a (10-13) grain boundary in Ru with C and S substituted at the large- and small-volume sites respectively was studied in PET-MAD (a learned potential), where its segregation energy per defect equals 0.0353 eV, its boundary energy equals 0.673 J/m² and its excess volume equals 1.02 Å. a Σ3 (110) twist boundary in molybdenum with interstitial boron at position 1 was studied in PET-MAD (a learned potential), where its segregation energy per defect equals -1.22 eV, its boundary energy equals -0.271 J/m² and its excess volume equals 0.283 Å. the P-doped Rh Σ27(115) grain boundary (interstitial site 1) was studied in LDA (Quantum ESPRESSO, on a learned potential's structure), where its segregation energy per defect equals -1.80 eV and its boundary energy equals 0.0733 J/m². a Σ3(112) grain boundary in W with P in hole 1 was studied in r²SCAN (our DFT code, on a learned potential's structure, coarse mesh), where its segregation energy per defect equals -0.89 eV. the Ru (10-13) grain boundary (structure 2) with B at interstitial sites 1, 2 and 3 was studied in PET-MAD (a learned potential), where its segregation energy per defect equals -1.18 eV and its excess volume equals 1.03 Å. a (10-14) grain boundary in Ru with O in hole 1 and O in hole 3 was studied in PET-MAD (a learned potential), where its segregation energy per defect equals -1.64 eV, its boundary energy equals -0.339 J/m² and its excess volume equals 0.596 Å. a (10-13) grain boundary in Ru with S substituted at the small-volume site was studied in r²SCAN (our DFT code, on a learned potential's structure, mesh ang: 32), where its segregation energy per defect equals -0.937 eV and its boundary energy equals 0.156 J/m². Within r²SCAN, a Σ11(113) grain boundary in Ir with H in hole 1 and Cl for its tight atom is found to have a segregation energy per defect of -1.39 eV, a boundary energy of -3.02 J/m², an excess volume of 1.73 Å and a specific resistance of 0.6914 fΩ m². Within PET-MAD (a learned potential), a Σ7 twist (111) grain boundary in Cu with C in hole 1 and C for its roomy atom and its tight atom taken out is found to have a segregation energy per defect of -0.708 eV, a boundary energy of -0.0175 J/m² and an excess volume of 0.589 Å. Within r²SCAN, the Cu Σ11(113) grain boundary with S at interstitial site 2 and O substituted at the tight site (2-fold supercell) is found to have a segregation energy per defect of -0.318 eV, a boundary energy of -0.125 J/m², an excess volume of 1.31 Å and a specific resistance of 1.586 fΩ m². Within r²SCAN, the O-decorated Σ17(530) boundary in Mo (interstitial position 1) is found to have a segregation energy per defect of -2.34 eV, a boundary energy of 0.776 J/m², an excess volume of 0.435 Å and a specific resistance of 1.013 fΩ m². a Σ3 twist (110) grain boundary in Cu, second form, with its tight atom taken out was studied in PET-MAD (a learned potential), where its segregation energy per defect equals -0.566 eV, its boundary energy equals 1.16 J/m² and its excess volume equals 0.309 Å. a Σ9(114) grain boundary in Mo with C at interstitial site 1 was studied in PET-MAD (a learned potential), where its segregation energy per defect equals -2.32 eV, its boundary energy equals 0.0875 J/m² and its excess volume equals 0.363 Å. Within PET-MAD (a learned potential), a Σ5(310) grain boundary in Mo with a vacancy at the loose site in a 2-fold supercell is found to have a segregation energy per defect of -0.964 eV, a boundary energy of 2.50 J/m² and an excess volume of 0.334 Å. Within r²SCAN, a Σ7(123) iridium grain boundary with sulfur segregated to both interstitial site 1 and interstitial site 2 is found to have a segregation energy per defect of -1.67 eV and an excess volume of 1.48 Å. a Σ7(123) grain boundary in Mo with S at interstitial site 1, C at interstitial site 3 and substitutional S at the tight site was studied in PET-MAD (a learned potential), where its segregation energy per defect equals -1.73 eV and its excess volume equals 1.58 Å. the C-doped Co Σ9(221) grain boundary (interstitial positions 1 and 3 both occupied) was studied in PET-OMATPES (a learned potential), where its segregation energy per defect equals -0.456 eV, its boundary energy equals 0.547 J/m² and its excess volume equals 0.485 Å. Within r²SCAN, the Ir Σ3(112) GB with interstitial H (site 1) and substitutional Si (small-volume site) is found to have a segregation energy per defect of -0.384 eV, an excess volume of 1.02 Å and a specific resistance of 0.8767 fΩ m². Within PET-MAD (a learned potential), a Σ17(410) grain boundary in Cu with S in hole 1 is found to have a segregation energy per defect of -0.575 eV, a boundary energy of 0.607 J/m² and an excess volume of 0.816 Å. Within PET-MAD (a learned potential, grain ang: 16, relaxed ang: 12), a Σ3(112) grain boundary in W with S for its roomy atom, in a 4-fold cell is found to have a segregation energy per defect of -0.293 eV and an excess volume of 0.372 Å. a Σ3(111) grain boundary in W with Cl at interstitial site 1 was studied in PET-MAD (a learned potential), where its segregation energy per defect equals -1.79 eV, its boundary energy equals 0.712 J/m² and its excess volume equals 0.825 Å. the P-doped Cu Σ9(221) grain boundary (small-volume substitutional site) was studied in PET-MAD (a learned potential), where its segregation energy per defect equals 0.185 eV and its excess volume equals 0.862 Å. Within PET-MAD (a learned potential), a Ru (21-30) GB with O segregated to interstitial site 1 and S to interstitial site 2 is found to have a segregation energy per defect of -1.84 eV, a boundary energy of -0.422 J/m² and an excess volume of 0.750 Å. a Σ9(221) grain boundary in Cu with C in hole 1 and C in hole 3 and C for its roomy atom and S for its tight atom was studied in PET-MAD (a learned potential), where its segregation energy per defect equals -0.57 eV, its boundary energy equals -1.03 J/m² and its excess volume equals 2.26 Å.